DFT results

Compound  Space group  System  measured  Functional  Remark  Result
cadmium mercury telluride (CdHg2Te3)  Imm2, No. 44  (010) surface, 13.8 Å film  -  DFT (r2SCAN)  -  electron affinity χ 4.34 eV
Se2S7  P1, No. 1  -  -  PBE+D3(BJ)  doubtful  V/N 23.4 Å³ per atom
ordered Hf0.5Zr0.5O2  P21, No. 4  (001) surface, 10.5 Å film  -  PW91  doubtful: it includes the strain energy of another functional's geometry  surface energy γ 2.44 J m-2
ordered MgSe0.75S0.25  Pm-3m, No. 221  -  -  rSCAN  -  theoretical E_gap 2.57 eV
ordered PtGe0.5Si0.5  Pmn21, No. 31  (100) surface, 7.3 Å film  -  DFT (PBEsol)  -  DOS within ~0.2 eV of E_F 0.397 states/eV per atom
Mg3Cd  Pm-3m  -  Mg3Cd (DO19, P63/mmc): formation enthalpy -22.6 kJ/mol  SevenNet-0 (machine-learned potential)  -  ΔE_f -0.06 eV atom⁻¹
rh-In2O3  -  -  formation enthalpy -925.92 kJ/mol (α, 298 K)  DFT (PBE)  -  ΔE_f -1.48 eV atom⁻¹
WMoO4  Cmmm  -  -  DFT (r2SCAN)  -  ΔE_f -2.06 eV atom⁻¹